Calculated properties

YScAl2O6 (space group Pmn21) by SevenNet-0 (machine-learned potential) -> G_H 103.2 GPa, Hill Young's modulus E_H 263.8 GPa, maximum phonon frequency at Γ (simulation cell) 707.0 cm-1, enthalpy of mixing ΔH_mix from the Pnma end members ScAlO3 and YAlO3 10.08 meV per atom, Poisson's ratio ν_H in the Hill approximation 0.278, isotropic aggregate V_P 8.456 km s⁻¹
hexagonal ZrTa2 (space group P63/mmc), Ti replacing Ta (TiTa) (6-fold site), sublattice concentration 1/24 by r2SCAN -> D(E) averaged from about 0.4 eV below to about 0.4 eV above E_F 1.475 states/eV per atom
InSb-IV (space group Cmcm), Se substituting for Sb (6-fold site), 1 in 12 by LDA (remark: doubtful) -> D(E) averaged from about 0.4 eV below to about 0.4 eV above E_F 0.368 states/eV per atom
tetragonal NiBiO4 (space group I41md) by HISS -> largest on-site spin moment 1.071 μ_B
orthorhombic Ga3B2As5 (space group Imm2), neutral vacant As site (VAs) (next to 2 B and 2 Ga), calculated in a cell of 50 atoms by r²SCAN+rVV10 -> total magnetic moment per cell 1 μ_B, largest on-site spin moment 0.256 μ_B
monoclinic Hf6Fe5Ni (space group C2/m), Os replacing Fe (OsFe) (site 2 of 3), sublattice concentration 1/10 by PBEsol -> D(E) averaged from about 0.4 eV below to about 0.4 eV above E_F 0.675 states/eV per atom
trigonal Zr6SnBi2 (space group P31m), neutral Bi-on-Zr antisite (BiZr) (4-fold site), 27-atom supercell, referenced to the pure elements by MS1 (remark: doubtful: it includes the strain energy of another functional's geometry) -> defect formation enthalpy ΔH_f 2.1 eV
Al4PAs2Sb (space group I-42m) by MACE-MPA-0 (machine-learned potential) -> volume per atom 24 A^3/atom
tetragonal Ba2Ag2SeTeF2 (space group P4mm), S replacing Se (SSe), sublattice concentration 1/4 by r²SCAN0 -> calculated widest band gap in the vicinity of the Fermi level 3.216 eV, calculated electronic gap between occupied and empty levels 3.216 eV
orthorhombic Cs4F3Br (space group Pmmm) by LDA -> maximum phonon frequency at Γ (simulation cell) 226.0 cm-1
hexagonal La5Pb3Sb (space group P63/mcm), neutral vacant La site (VLa) (7-fold site), 36-atom supercell, referenced to the pure elements by r2SCAN -> defect formation enthalpy ΔH_f 2.9 eV
Mg4ZnSTe3Se (space group P1) by SevenNet-l3i5 (machine-learned potential) -> formation energy per atom -0.9 eV atom⁻¹
NbWIrO9 (space group P3) by HSE06 -> D(E) averaged from about 0.4 eV below to about 0.4 eV above E_F 0.240 states/eV per atom
Na2CdGeSe4 (space group I-4), Ga substituting for Ge, 1 in 4 by PET-OMat-S+D3(BJ) (machine-learned potential) -> substitution energy -0.2 eV
trigonal HfTaNbN3 (space group P3m1), neutral interstitial O (O_i), 48-atom supercell, referenced to the pure elements by PBEsol -> defect formation enthalpy ΔH_f 1.0 eV
monoclinic LaY3Ru4Pb4Si4 (space group Cm) by PET-OMat-S (machine-learned potential) -> G_H 35.27 GPa, Hill Young's modulus E_H 93.62 GPa, maximum phonon frequency at Γ (simulation cell) 426.4 cm-1, enthalpy of mixing ΔH_mix from the P21/m end members LaRuPbSi and YRuPbSi 5.098 meV per atom, Poisson's ratio ν_H in the Hill approximation 0.327, isotropic aggregate V_P 4.047 km s⁻¹
CsHg2GaTe4 (space group I222) by HSE06 -> length of lattice vector a 7.190 Å, unit-cell parameter b 9.190 Å, unit cell dimension c 9.960 Å, ρ 5.622 g/cm³, average nearest-neighbor distance 2.814 Å, shortest nearest-neighbor distance 2.642 Å
trigonal InBP2 (space group P3m1), (11-20) surface, 9.0-Å-thick slab by r²SCAN+SOC -> calculated energy band gap 0.8 eV
CsRbPdS2 (space group Imm2) by rVV10 -> calculated minimum direct energy gap 1.505 eV
Ag5Sn, slab cut parallel to the (010) plane, ≈9-Å-thick layer, film plane {110} in the underlying cubic frame, outermost Ag exchanged for Cu by r2SCAN -> D(E) averaged from about 0.2 eV below to about 0.2 eV above E_F 0.209 states/eV per atom
Cd4ZnSTe4 (space group R3m), Sb substituting for Te (site 1 of 4), 1 in 16 by r2SCAN (remark: doubtful: the moment doesn't fit the electron count, so bands are partly filled on this k-mesh) -> total magnetic moment per cell 0.556 μ_B, largest on-site spin moment 0.157 μ_B
MnS6F2 (space group C2/m), sheet, 2 layers by LDA (remark: not the ground state) -> ionization energy 5.1 eV
monoclinic Zr2RhAu6 (space group C2/m), (001) surface, 6.2-Å-thick slab by HSE06 -> work function φ 4.8 eV
hexagonal Ti6Ga2C (space group P-62m), neutral interstitial H (H_i), 27-atom supercell, referenced to the pure elements by HSE06 (remark: doubtful: it includes the strain energy of another functional's geometry) -> defect formation enthalpy ΔH_f -0.7 eV